Task: estimate the harmonic transition-state theory on r2SCAN+rVV10//rev-vdW-DF2 result for Ru(PF2)2(PF3)* → Ru(PF2)2* + PF3* on Ru(0001) (remark: the same calculation in rev-vdW-DF2 missed its lab check on barriers; a ligand is bound by another atom than usual).
Answer: log10(k_1/s⁻¹), forward step, T = 200 °C 7.2, log10(k_1/s⁻¹), forward step, T = 300 °C 8.2 and log10(k_1/s⁻¹), forward step, T = 400 °C 8.9

Task: estimate the harmonic transition-state theory on rev-vdW-DF2 result for the step in which adsorbed MoO2I2 and adsorbed Si react to give adsorbed MoO2I and adsorbed SiI on Mo(321) (remark: this method missed its lab check on barriers; no saddle, and the path may rise further).
Answer: log10 k_fwd (s⁻¹ per site, unit coverages) at 200 °C -9.2, log10 k_fwd (s⁻¹ per site, unit coverages) at 300 °C -5.2 and log10 k_fwd (s⁻¹ per site, unit coverages) at 400 °C -2.4

Task: estimate the harmonic transition-state theory on RPBE//rev-vdW-DF2 result for the reaction Ir(C2H4)2(acac)* + O* → Ir(CH3C(O)CC(CH3)O)(C2H4)2* + OH* on Ir(211) (acac: acetylacetonate).
Answer: log10 k_fwd (s⁻¹ per site, unit coverages) at 200 °C -1.1, log10 k_fwd (s⁻¹ per site, unit coverages) at 300 °C 1.3, log10 k_fwd (s⁻¹ per site, unit coverages) at 400 °C 3.1 and log10 of the reverse rate coefficient in s⁻¹ per surface site at 300 °C, for unit coverages of the reacting species -9.5

Q: What does harmonic transition-state theory on optB88-vdW//rev-vdW-DF2 give for the reaction cyclo[CH(O)CH2CHCHCHCH2CH2CH]* → cyclo[CH(O)CH2CHCHCHCHCH2CH]* + H* on Cu(111) (remark: the same calculation in rev-vdW-DF2 missed its lab check on barriers)?
A: The log10(k_1/s⁻¹), forward step, T = 200 °C is 6.4, the log10(k_1/s⁻¹), forward step, T = 300 °C is 7.6, the log10(k_1/s⁻¹), forward step, T = 400 °C is 8.5 and the log10 of the reverse rate coefficient in s⁻¹ per surface site at 300 °C, for unit coverages of the reacting species is 7.8.